Task: estimate the RPBE result for Mg at the coincidence interface of Rh(111) with bcc Ta(110) (one solute atom per 0.75 nm², matched at 6:5 surface cells, rotated by 19.5°, Ta strained by -0.4% and -2.4%) (remark: not checked against measurements; an idealized interface, with no sites tried inside the Ta).
Answer: energy change on moving the solute from a substitutional site in bulk Rh to the most stable segregation site -0.16 eV